Computed values

compound & symmetry & theory & zero-frequency electronic refractive index & optical dielectric constant & refractive index at 589 nm & Δn(λ → ∞) & birefringence at 589 nm & direct optical absorption onset E$_{onset}$ at 1 μm⁻¹ [eV] \\
\hline
CoMn2Ti3(PO4)6 & P1 & r²SCAN+U shifted to the HSE06 gap & 1.84 & 3.38 & 1.90 & 0.033 & 0.042 & 2.75 \\